MgMn2Ga [I4/mmm]; DFT-r2SCAN; bulk modulus 71 GPa